We ran HSE06 on CuAuZnSiSe4 in I-4 and found that its calculated electronic band gap is 1.43 eV.

When BaAu3Ga in I4mm is calculated with LDA (VWN), the calculated electronic band gap is 0.00 eV.

When ZrGeSiN4 in Imma is calculated with HSE06, the calculated electronic band gap is 1.60 eV.

We ran rVV10 on NbV2Au3 in P4/mmm (on the lattice of NbV2Rh3) and found that its calculated electronic band gap is 0.00 eV.

When ScHfP2 in P4/mmm is calculated with r²SCAN, the calculated electronic band gap is 0.00 eV.

We ran rSCAN on AgZrRuRh in F-43m and found that its calculated electronic band gap is 0.00 eV.

We ran v2-sregTM on Cd3Au2Zn in P4/mmm and found that its calculated electronic band gap is 0.00 eV.

When Co2SbAsO2 in P21 is calculated with HSE06, the calculated electronic band gap is 1.99 eV.

When AuCoP in P4/nmm (on the lattice of RhCoP) is calculated with PBEsol, the calculated electronic band gap is 0.00 eV.

We ran HSE06 on Sc2ZnAl in P4/mmm (+3% biaxial strain in the (110) plane) and found that its calculated electronic band gap is 0.00 eV.

We ran r²SCAN on Hf3RuGa2 in P4/mmm and found that its calculated electronic band gap is 0.00 eV.

When HfSnO4 in Cmmm is calculated with WC, the calculated electronic band gap is 2.31 eV.